{"formula": "Ca3Mg2NbO6", "sg": "C2", "xc": "r2SCAN", "mean distance from Mg to its 6 nearest neighbours [Å]": 2.200, "mean distance from Ca to its 6 nearest neighbours [Å]": 2.352}